Computed values

With rev-vdW-DF2//r2SCAN+rVV10, we obtain for the reaction Hf* + 4 F* + H(Me2amd)(g) → Hf vacancy + HfF3(Me2amd)(g) + HF(g) (Me2amd = N,N'-dimethylacetamidinate) at a top Hf atom (originally bonded to 6 F) on HfF4(-111) facet (cell area 1.78 nm²) (remark: r2SCAN+rVV10 missed its lab check on which materials etch) an energy change of the overall reaction per etched atom of 2.59 eV.